Relaxed structures from a DFT study of interstitial Cu at the Al core of the 30° Shockley partial in AlSb (F-43m)

They can include metastable forms and reference structures, such as a clean host or a free molecule. Learned potentials proposed many of the starting structures, and made any amorphous part.

The defect in the dipole's cell (Al288CuSb288, charge +1), relaxed in r2SCAN:
577
Lattice="23.3494 -21.4254 1.0394 22.1577 21.4254 -0.9375 0 0 17.4789" pbc="T T T"
Sb 13.61 10.243 -0.403
Al 16.157 11.107 -0.27
Al 31.293 11.138 -0.329
Sb 16.193 13.793 -0.254
Sb 18.731 6.68 -0.214
Sb 26.309 6.668 -0.179
Al 21.26 7.561 -0.177
Al 28.823 7.554 -0.238
Sb 21.23 10.236 -0.192
Sb 28.789 10.225 -0.241
Al 23.756 11.121 -0.186
Al 18.726 14.7 -0.151
Al 26.274 14.687 -0.179
Al 18.802 4.008 -0.141
Al 26.384 3.996 -0.12
Sb 23.756 13.797 -0.147
Sb 18.778 17.386 -0.067
Sb 26.297 17.363 -0.096
Al 24.001 0.434 0.038
Al 16.573 0.455 0.047
Al 21.328 18.284 -0.034
Sb 14.118 -0.489 0.136
Al 29.264 -3.117 0.247
Al 14.141 -3.17 0.3
Sb 31.907 -7.565 0.419
Sb 34.426 -3.918 0.391
Al 11.684 -6.867 0.501
Al 34.438 -6.625 0.509
Sb 11.711 -4.238 0.509
Sb 9.135 -7.633 0.643
Al 6.643 -3.152 0.773
Al 36.984 -3.125 0.852
Sb 6.697 -0.459 0.933
Al 4.249 0.486 1.047
Sb 44.895 -0.461 1.175
Al 42.396 0.442 1.212
Sb 4.61 3.142 1.323
Sb 37.252 -0.461 1.443
Al 7.178 4.01 1.396
Sb 7.237 6.69 1.496
Al 37.552 4.125 1.57
Sb 37.614 6.775 1.647
Al 9.789 7.541 1.702
Sb 12.44 3.072 1.826
Sb 35.077 3.24 1.806
Al 32.585 7.617 1.805
Sb 32.568 10.277 1.832
Al 12.339 11.151 1.759
Sb 14.911 6.679 1.867
Sb 30.094 6.679 1.938
Sb 17.432 10.239 1.933
Sb 10.436 -0.67 1.998
Al 14.969 4.001 1.952
Al 30.157 4.004 2.003
Sb 22.526 6.671 2.016
Al 17.449 7.56 1.958
Al 25.047 7.555 2.006
Sb 25.013 10.228 1.995
Al 19.965 11.123 1.991
Al 27.531 11.113 1.952
Sb 19.982 13.803 2.03
Sb 27.521 13.784 1.987
Al 22.511 14.695 2.049
Sb 32.75 -0.45 2.11
Sb 20.077 3.113 2.067
Sb 27.653 3.107 2.068
Al 22.599 3.998 2.08
Sb 22.559 17.372 2.141
Al 25.085 18.281 2.117
Sb 25.303 -0.458 2.218
Al 20.239 0.445 2.243
Al 27.812 0.436 2.179
Sb 17.731 -0.45 2.292
Al 12.822 0.446 2.254
Sb 20.403 -18.303 2.398
Al 22.927 -17.389 2.361
Sb 22.993 -14.713 2.443
Al 22.992 -6.686 2.448
Sb 22.928 -4.014 2.374
Al 17.877 -3.123 2.404
Al 25.449 -3.128 2.379
Al 17.976 -13.794 2.503
Al 25.523 -13.822 2.453
Sb 17.978 -11.127 2.534
Sb 25.547 -11.145 2.483
Al 28.08 -10.26 2.53
Al 20.496 -10.242 2.484
Sb 20.471 -7.571 2.466
Sb 28.072 -7.582 2.499
Sb 15.376 -4.031 2.499
Sb 30.557 -4.012 2.475
Al 33.076 -3.073 2.518
Al 15.42 -6.705 2.551
Al 30.603 -6.689 2.579
Al 10.398 -3.284 2.62
Al 35.072 0.7 2.618
Sb 33.16 -11.186 2.689
Al 12.933 -10.284 2.676
Sb 12.92 -7.623 2.712
Sb 35.699 -7.571 2.738
Al 7.873 -6.758 2.842
Sb 7.884 -4.094 2.906
Al 38.28 -6.867 3
Sb 38.262 -4.164 2.991
Al 8.162 0.456 3.002
Al 40.863 -3.159 3.164
Sb 3.08 -0.461 3.239
Al 0.592 0.465 3.304
Sb 41.139 -0.428 3.427
Cu 38.698 -1.695 3.591
Al 38.675 0.697 3.563
Sb 8.501 3.082 3.564
Sb 38.805 3.31 3.761
Al 11.079 3.908 3.944
Sb 11.074 6.612 3.917
Al 36.36 7.62 3.863
Al 33.871 4.171 4.003
Sb 33.83 6.81 3.996
Al 13.609 7.544 4.029
Sb 13.61 10.241 3.972
Al 31.308 11.138 4.037
Al 28.831 7.567 4.127
Sb 28.797 10.238 4.126
Al 16.156 11.104 4.116
Sb 16.256 3.111 4.178
Sb 31.427 3.106 4.174
Al 18.792 3.997 4.233
Al 26.385 3.998 4.247
Sb 18.725 6.672 4.159
Sb 26.319 6.671 4.187
Al 21.255 7.557 4.194
Sb 21.232 10.235 4.178
Al 23.758 11.123 4.184
Sb 16.194 13.789 4.176
Sb 23.767 13.801 4.222
Al 18.726 14.698 4.216
Al 26.289 14.695 4.189
Al 31.524 0.412 4.323
Sb 23.875 3.108 4.273
Sb 18.76 17.382 4.311
Sb 26.34 17.375 4.27
Al 21.307 18.283 4.333
Sb 21.537 -0.454 4.415
Sb 29.024 -0.46 4.407
Al 16.408 0.448 4.444
Al 24.04 0.438 4.394
Sb 24.168 -18.285 4.542
Al 19.203 -17.354 4.602
Al 26.707 -17.382 4.555
Sb 26.782 -14.707 4.642
Al 21.748 -13.803 4.636
Sb 24.261 -7.575 4.642
Sb 19.15 -4.018 4.585
Sb 26.729 -4.021 4.586
Al 21.66 -3.124 4.551
Al 29.253 -3.121 4.627
Sb 13.879 -0.47 4.563
Sb 19.228 -14.685 4.677
Al 29.323 -13.822 4.71
Sb 21.756 -11.131 4.667
Sb 29.36 -11.139 4.729
Al 16.72 -10.25 4.731
Al 24.281 -10.248 4.664
Sb 16.697 -7.582 4.72
Al 19.209 -6.689 4.653
Al 26.789 -6.694 4.67
Al 14.098 -3.14 4.674
Sb 14.213 -11.152 4.829
Al 31.901 -10.252 4.849
Sb 31.918 -7.554 4.788
Sb 34.474 -3.898 4.765
Al 11.624 -6.694 4.879
Al 34.451 -6.611 4.892
Sb 11.589 -3.997 4.893
Sb 9.129 -7.62 5.012
Al 6.709 -3.157 5.137
Al 37.057 -3.123 5.224
Sb 6.975 -0.474 5.243
Al 35.108 0.709 5.22
Al 4.447 0.456 5.377
Sb 44.823 -0.461 5.562
Sb 37.458 -0.454 5.73
Al 42.336 0.461 5.685
Sb 4.64 3.128 5.682
Al 7.198 4.003 5.745
Sb 7.249 6.686 5.853
Al 37.581 4.133 6.013
Sb 37.624 6.782 6.04
Sb 35.117 3.221 6.136
Al 9.796 7.546 6.064
Al 12.343 11.169 6.129
Sb 12.399 3.046 6.219
Sb 14.899 6.66 6.242
Al 32.579 7.626 6.207
Sb 32.565 10.284 6.214
Al 14.946 3.976 6.331
Al 30.147 4.009 6.34
Sb 30.087 6.683 6.307
Al 17.441 7.546 6.332
Sb 17.432 10.225 6.309
Al 27.53 11.108 6.323
Sb 20.083 3.113 6.434
Sb 27.645 3.108 6.437
Al 22.603 3.998 6.448
Sb 22.529 6.671 6.384
Al 25.049 7.554 6.372
Sb 25.012 10.227 6.364
Al 19.963 11.121 6.359
Sb 19.984 13.802 6.397
Sb 27.515 13.779 6.363
Al 22.513 14.696 6.414
Sb 32.963 -0.395 6.47
Sb 22.562 17.374 6.496
Al 25.089 18.286 6.469
Sb 17.761 -0.456 6.593
Sb 25.273 -0.461 6.608
Al 20.261 0.445 6.575
Al 27.772 0.437 6.579
Al 22.919 -17.382 6.739
Sb 20.39 -18.286 6.784
Sb 22.99 -14.707 6.816
Al 25.519 -13.811 6.826
Sb 20.469 -7.57 6.843
Al 22.99 -6.687 6.823
Sb 15.379 -4.037 6.84
Sb 22.925 -4.015 6.751
Sb 30.589 -3.989 6.839
Al 17.879 -3.127 6.758
Al 25.444 -3.13 6.753
Al 12.666 0.427 6.806
Al 17.984 -13.788 6.883
Sb 17.98 -11.122 6.911
Sb 25.549 -11.135 6.853
Al 28.084 -10.25 6.903
Al 20.498 -10.24 6.859
Sb 28.083 -7.57 6.868
Al 15.425 -6.71 6.906
Al 30.617 -6.672 6.947
Al 33.119 -3.043 6.886
Al 12.932 -10.287 7.013
Sb 12.923 -7.628 7.006
Sb 33.167 -11.181 7.056
Sb 35.708 -7.555 7.112
Al 7.868 -6.769 7.221
Al 10.372 -3.28 7.196
Sb 7.862 -4.108 7.313
Al 38.248 -6.694 7.366
Sb 38.304 -4.004 7.443
Sb 3.125 -0.454 7.531
Al 40.867 -3.138 7.555
Al 0.63 0.462 7.622
Al 8.003 0.485 7.558
Sb 10.369 -0.663 7.811
Sb 41.078 -0.466 7.848
Al 38.594 0.481 8.005
Sb 8.463 3.113 7.955
Sb 38.796 3.156 8.149
Al 36.354 7.637 8.245
Al 11.056 3.925 8.326
Sb 11.065 6.625 8.289
Sb 13.611 10.248 8.338
Al 33.864 4.055 8.352
Sb 33.853 6.727 8.354
Al 13.605 7.552 8.398
Al 31.293 11.137 8.41
Sb 16.277 3.111 8.544
Sb 31.389 3.136 8.533
Sb 18.733 6.679 8.529
Al 28.823 7.554 8.501
Sb 21.23 10.237 8.548
Sb 28.789 10.226 8.498
Al 16.152 11.13 8.474
Sb 16.181 13.815 8.504
Al 31.607 0.475 8.615
Sb 23.871 3.106 8.646
Al 18.802 4.007 8.6
Al 26.384 3.997 8.619
Sb 26.309 6.669 8.56
Al 21.261 7.562 8.562
Al 23.755 11.122 8.553
Sb 23.755 13.798 8.594
Al 18.722 14.694 8.584
Al 26.274 14.688 8.56
Sb 26.295 17.363 8.642
Sb 29.101 -0.45 8.741
Sb 18.792 17.371 8.675
Al 21.331 18.283 8.702
Sb 21.49 -0.453 8.796
Al 24.001 0.434 8.776
Al 16.573 0.455 8.787
Sb 24.178 -18.288 8.903
Al 26.717 -17.386 8.911
Al 21.646 -3.123 8.921
Sb 14.118 -0.489 8.876
Al 19.153 -17.376 8.989
Sb 26.787 -14.71 9.003
Al 21.738 -13.813 9.011
Sb 21.757 -11.138 9.038
Al 24.281 -10.25 9.036
Sb 24.266 -7.575 9.012
Al 19.196 -6.685 9.026
Al 26.794 -6.689 9.038
Sb 19.132 -4.012 8.957
Sb 26.741 -4.014 8.952
Al 14.141 -3.17 9.04
Al 29.269 -3.116 8.988
Sb 19.217 -14.703 9.054
Al 29.329 -13.834 9.073
Sb 29.361 -11.149 9.096
Al 16.707 -10.248 9.105
Sb 16.68 -7.577 9.094
Sb 34.461 -3.911 9.148
Sb 14.188 -11.124 9.204
Al 31.899 -10.257 9.217
Sb 31.91 -7.561 9.159
Al 11.684 -6.868 9.241
Sb 11.71 -4.238 9.249
Al 34.44 -6.615 9.262
Sb 9.135 -7.633 9.382
Al 6.642 -3.152 9.511
Al 37.018 -3.064 9.634
Sb 6.697 -0.459 9.672
Al 4.25 0.486 9.786
Sb 44.907 -0.462 9.912
Al 42.415 0.454 9.996
Sb 37.196 -0.407 10.115
Sb 4.61 3.143 10.062
Al 7.179 4.011 10.136
Sb 7.239 6.691 10.235
Al 37.576 4.085 10.368
Sb 37.621 6.746 10.4
Al 9.79 7.546 10.441
Al 32.584 7.618 10.544
Al 12.342 11.168 10.498
Sb 12.44 3.073 10.565
Sb 35.072 3.259 10.551
Sb 14.911 6.681 10.606
Sb 32.567 10.278 10.571
Sb 10.436 -0.67 10.736
Al 14.969 4.003 10.691
Al 30.155 4.005 10.743
Sb 30.092 6.679 10.677
Al 17.447 7.566 10.697
Al 25.047 7.556 10.745
Sb 17.429 10.245 10.671
Sb 25.012 10.229 10.735
Al 19.964 11.126 10.73
Al 27.53 11.113 10.691
Sb 27.52 13.785 10.727
Sb 20.078 3.112 10.807
Sb 27.651 3.107 10.807
Al 22.599 3.999 10.819
Sb 22.526 6.672 10.756
Sb 19.979 13.803 10.77
Al 22.507 14.696 10.789
Sb 32.742 -0.451 10.856
Al 27.811 0.436 10.915
Sb 22.56 17.373 10.88
Al 25.084 18.281 10.856
Sb 17.732 -0.45 11.031
Sb 25.302 -0.459 10.956
Al 12.821 0.446 10.993
Al 20.239 0.444 10.982
Sb 20.405 -18.292 11.144
Al 22.926 -17.385 11.103
Sb 22.928 -4.015 11.113
Al 17.877 -3.122 11.143
Al 25.448 -3.128 11.116
Sb 22.995 -14.711 11.184
Al 25.523 -13.821 11.193
Sb 25.547 -11.145 11.223
Al 20.495 -10.245 11.225
Sb 20.471 -7.573 11.206
Sb 28.071 -7.582 11.238
Al 22.991 -6.687 11.188
Sb 15.376 -4.03 11.239
Sb 30.561 -4.011 11.214
Al 17.972 -13.797 11.252
Sb 17.977 -11.129 11.276
Al 28.079 -10.26 11.269
Al 15.42 -6.704 11.291
Al 30.602 -6.688 11.318
Al 33.084 -3.075 11.261
Sb 33.165 -11.182 11.428
Al 12.932 -10.282 11.422
Al 10.397 -3.283 11.359
Al 35.053 0.722 11.36
Sb 12.919 -7.621 11.454
Sb 35.714 -7.558 11.476
Al 7.873 -6.758 11.581
Sb 7.883 -4.094 11.645
Al 38.261 -6.703 11.718
Al 8.162 0.456 11.742
Sb 38.323 -4.021 11.791
Al 40.885 -3.143 11.904
Sb 3.085 -0.462 11.979
Al 0.597 0.46 12.045
Sb 41.147 -0.474 12.146
Al 38.652 0.403 12.262
Sb 8.501 3.082 12.304
Sb 38.803 3.103 12.498
Al 36.366 7.611 12.605
Al 11.079 3.909 12.683
Al 33.864 4.182 12.744
Sb 11.074 6.613 12.655
Sb 33.828 6.819 12.736
Sb 13.611 10.245 12.707
Al 13.609 7.548 12.767
Al 16.15 11.13 12.844
Al 31.307 11.137 12.777
Sb 16.256 3.112 12.916
Sb 31.423 3.109 12.913
Sb 18.725 6.673 12.895
Sb 26.318 6.671 12.927
Al 21.255 7.56 12.934
Al 28.831 7.568 12.867
Sb 21.23 10.237 12.918
Sb 28.796 10.239 12.865
Al 23.756 11.124 12.924
Sb 16.174 13.815 12.875
Al 26.288 14.695 12.929
Sb 23.875 3.108 13.013
Al 18.792 3.998 12.972
Al 26.385 3.997 12.986
Sb 23.765 13.802 12.962
Al 18.714 14.694 12.956
Sb 18.774 17.371 13.049
Sb 26.338 17.375 13.012
Sb 29.016 -0.461 13.146
Al 24.041 0.438 13.133
Al 31.513 0.414 13.061
Al 21.31 18.281 13.077
Sb 21.538 -0.455 13.155
Al 16.408 0.448 13.184
Sb 24.167 -18.288 13.282
Al 19.146 -17.393 13.343
Al 26.705 -17.384 13.295
Sb 19.15 -4.018 13.324
Sb 26.725 -4.024 13.324
Al 21.66 -3.125 13.29
Sb 13.879 -0.469 13.303
Sb 19.215 -14.716 13.417
Sb 26.782 -14.709 13.382
Al 21.733 -13.819 13.376
Al 29.322 -13.824 13.449
Sb 21.75 -11.143 13.407
Al 24.275 -10.255 13.404
Sb 24.257 -7.58 13.382
Al 19.209 -6.69 13.393
Al 26.786 -6.697 13.409
Al 14.097 -3.139 13.413
Al 29.247 -3.123 13.361
Sb 29.358 -11.142 13.468
Al 16.719 -10.252 13.472
Sb 16.697 -7.583 13.46
Sb 31.913 -7.559 13.526
Sb 34.476 -3.909 13.506
Sb 14.214 -11.159 13.57
Al 31.899 -10.255 13.586
Al 11.622 -6.691 13.618
Al 34.445 -6.615 13.621
Sb 11.588 -3.995 13.632
Sb 9.129 -7.62 13.751
Al 6.707 -3.158 13.878
Al 37.054 -3.096 13.973
Sb 6.975 -0.475 13.983
Al 35.11 0.719 13.976
Al 4.447 0.454 14.119
Sb 44.825 -0.463 14.303
Al 42.334 0.456 14.373
Sb 4.64 3.126 14.421
Sb 37.42 -0.476 14.477
Al 7.197 4.002 14.485
Sb 7.249 6.684 14.592
Al 37.601 4.08 14.699
Sb 37.63 6.742 14.769
Al 9.795 7.544 14.803
Sb 35.112 3.235 14.871
Al 32.577 7.627 14.948
Al 12.341 11.165 14.865
Sb 12.399 3.046 14.958
Sb 14.899 6.661 14.98
Sb 30.086 6.684 15.046
Sb 17.43 10.229 15.033
Sb 32.565 10.285 14.955
Al 14.946 3.977 15.07
Al 30.145 4.01 15.078
Sb 22.529 6.671 15.123
Al 17.44 7.549 15.065
Al 25.049 7.554 15.111
Sb 25.012 10.226 15.103
Al 19.962 11.123 15.101
Al 27.53 11.108 15.062
Sb 19.979 13.804 15.138
Sb 27.515 13.778 15.103
Sb 32.953 -0.39 15.204
Sb 20.083 3.114 15.173
Sb 27.643 3.108 15.177
Al 22.604 3.998 15.188
Al 22.51 14.695 15.154
Sb 22.562 17.373 15.241
Al 25.089 18.286 15.213
Sb 17.761 -0.456 15.332
Sb 25.271 -0.462 15.349
Al 20.261 0.445 15.314
Al 27.77 0.436 15.319
Sb 20.386 -18.293 15.515
Al 22.911 -17.385 15.475
Sb 22.923 -4.017 15.49
Al 17.879 -3.127 15.497
Al 25.442 -3.131 15.491
Al 12.666 0.427 15.545
Sb 22.988 -14.711 15.554
Al 17.978 -13.799 15.615
Al 25.516 -13.814 15.564
Sb 17.979 -11.131 15.649
Sb 25.547 -11.138 15.592
Al 28.081 -10.253 15.641
Al 20.495 -10.246 15.598
Sb 20.468 -7.574 15.582
Sb 28.08 -7.573 15.608
Al 15.425 -6.709 15.645
Al 22.988 -6.689 15.562
Sb 15.379 -4.036 15.579
Sb 30.577 -3.992 15.575
Al 33.099 -3.039 15.6
Al 12.931 -10.285 15.747
Sb 12.922 -7.625 15.744
Al 30.614 -6.675 15.683
Sb 33.166 -11.184 15.795
Sb 35.707 -7.562 15.843
Al 10.372 -3.279 15.935
Al 7.868 -6.769 15.961
Al 38.25 -6.708 16.09
Sb 7.862 -4.109 16.053
Sb 38.307 -4.024 16.17
Al 40.864 -3.14 16.276
Sb 3.122 -0.454 16.273
Al 8.002 0.485 16.298
Al 0.625 0.461 16.359
Sb 41.065 -0.467 16.549
Sb 10.37 -0.662 16.551
Al 38.569 0.451 16.727
Sb 8.463 3.113 16.695
Sb 38.784 3.132 16.879
Sb 11.065 6.623 17.028
Al 36.354 7.636 16.957
Al 11.056 3.923 17.065
Al 33.864 4.054 17.085
Sb 33.854 6.726 17.095
Al 13.604 7.548 17.137
Al 31.603 0.475 17.348
Sb 16.277 3.112 17.283
Sb 31.389 3.136 17.271
Sb 23.871 3.105 17.386
Sb 21.49 -0.453 17.536
Sb 29.098 -0.451 17.483
Sb 24.177 -18.289 17.639
Al 26.715 -17.387 17.65
Al 19.143 -17.393 17.719
Sb 26.786 -14.712 17.741
Al 21.733 -13.819 17.748
Sb 19.132 -4.012 17.696
Sb 26.738 -4.015 17.692
Al 21.646 -3.123 17.661
Sb 19.213 -14.716 17.788
Al 29.328 -13.836 17.812
Sb 29.359 -11.151 17.835
Sb 21.754 -11.143 17.777
Al 24.279 -10.253 17.775
Al 16.707 -10.249 17.84
Sb 16.68 -7.578 17.832
Sb 24.265 -7.577 17.751
Al 19.195 -6.686 17.764
Al 26.793 -6.691 17.777
Sb 14.188 -11.124 17.934
Al 31.897 -10.262 17.954
